compound & system & functional & remark & result \\
\hline
non-crystalline SiO2 with 4.1 surface OH groups per square nanometer & reaction O-H* + MoO2Cl2 → O-MoO2Cl* + HCl at a full inhibitor layer of (dimethylamino)dimethyl(3,3,3-trifluoropropyl)silane (bound by SiMe2(C2H4CF3)(NMe2) + H* → SiC5H10F3* + C2H7N; 2.1 per nm²), 1.45 nm² cell & rev-vdW-DF2//r²SCAN+rVV10 & not checked against measurements; one patch of a glass that a learned potential made; the slab has a lower form & reaction energy (from the separated reactants to the adsorbed products) 0.35 eV; reaction energy (from the separated reactants to the separated products) 0.61 eV \\
clean (0001) facet of Ru & reaction [C4H6O2]H* + RuO4 → [C4H6O2]ORuO2(OH)* at a full inhibitor layer of butanoic acid (bound by nPrCOOH → C4H7O2* + ½ H2; 6.3 per nm²), less one molecule per cell,, 1.57 nm² cell & r²SCAN+rVV10 & not checked against measurements & reaction energy (from the separated reactants to the adsorbed products) -1.25 eV \\
non-crystalline HfO2 with 6.7 surface OH groups per square nanometer & reaction O-[C6H15Si]* + Hf(NMe2)4 → O-Hf(NMe2)3* + [C6H15Si]NMe2 (Hf(NMe2)4 = tetrakis(dimethylamido)hafnium) at a full inhibitor layer of butyl(dimethylamino)dimethylsilane (bound by SiMe2(nBu)(NMe2) + H* → SiC6H15* + C2H7N; 2.5 per nm²), less one molecule per cell,, 1.19 nm² cell & ωB97M-V//r²SCAN+rVV10 & not checked against measurements; one patch of a glass that a learned potential made; other bonds change too & reaction energy (from the separated reactants to the adsorbed products) -0.33 eV; reaction energy (from the separated reactants to the separated products) -1.00 eV \\
clean (110) facet of Cu & reaction RuO4 → RuO3* + O*, 1.08 nm² cell & r²SCAN+rVV10 & not checked against measurements & reaction energy (from the separated reactants to the adsorbed products, with the surface annealed) -4.88 eV \\
clean (110) facet of W & reaction MoCl5 → MoCl4* + Cl* at a full inhibitor layer of phenylphosphonic acid (bound by PhPO3H2 → PC6H6O3* + ½ H2; 2.0 per nm²), less one molecule per cell,, 1.48 nm² cell & rev-vdW-DF2//r²SCAN+rVV10 & not checked against measurements; other bonds change too & reaction energy (from the separated reactants to the adsorbed products) -6.47 eV \\
bare TiN(100) & reaction PC4H10O3* → C4H8 + PH2O3* at a full inhibitor layer of butylphosphonic acid (bound by BuPO3H2 → PC4H10O3* + ½ H2; 5.6 per nm²), 1.78 nm² cell & rev-vdW-DF2//r²SCAN+rVV10 & r2SCAN+rVV10 missed its lab check on layers' densities and losses; other bonds change too; the products may lie far above their lowest places & reaction energy (to the adsorbed products) 1.28 eV \\
H–Si(110) (every top-layer Si singly H-terminated) & reaction Ru(tmm)(CO)3 → Ru(tmm)(CO)2* + CO (Ru(tmm)(CO)3 = tricarbonyl(trimethylenemethane)ruthenium), 1.25 nm² cell & ωB97M-V//r²SCAN+rVV10 & not checked against measurements & reaction energy (from the separated reactants to the adsorbed products) 0.25 eV; reaction energy (from the separated reactants to the separated products) 0.40 eV; desorption energy of the gaseous product 0.15 eV \\